Crystal  Space group  Functional  Result
AlAg4  P213  DFT-r2SCAN  average QTAIM atomic volume of Ag 18.6 Å³; average QTAIM atomic volume of Al 9.9 Å³
Al10Sr7  R-3m  DFT-r2SCAN  average volume per atom 27.6 A^3/atom